According to DFT (r2SCAN), boron arsenide (F$\bar{4}$3m) ((111)[11$\bar{2}$] shear with a fixed superimposed hydrostatic pressure of 8 GPa, other stresses relaxed to their hydrostatic values, stress and strain in excess of the hydrostatic preload) has a ΔH$_{strain}$ at 42% shear strain of 537.0 meV per atom, a ΔH$_{strain}$ at 45.5% shear strain of 598.9 meV per atom, a ΔH$_{strain}$ at 49% shear strain of 660.4 meV per atom, a ΔH$_{strain}$ at 52.5% shear strain of 721.3 meV per atom and a ΔH$_{strain}$ at 56% shear strain of 781.0 meV per atom.
At the DFT-PBEsol level, Co (P63/mmc) (under a constant hydrostatic tension of 2 GPa, in tension along [0001], other stresses relaxed, stress and strain counted from the hydrostatic state) (remark: past the first instability in PBEsol) shows an enthalpy change ΔH at a tensile strain of 27.5% of 498.5 meV per atom, an enthalpy change ΔH at a tensile strain of 30% of 557.6 meV per atom and an enthalpy change ΔH at a tensile strain of 32.5% of 615.8 meV per atom.
According to DFT (r2SCAN), niobium nitride (Fm$\bar{3}$m) ([100] tensile test under a steady hydrostatic tensile preload of 2 GPa, otherwise free to deform, stress and strain zeroed after preloading) (remark: in r2SCAN the structure is unstable, or nearly so, even before it's strained) has an enthalpy change ΔH at a tensile strain of 15% of 216.8 meV per atom.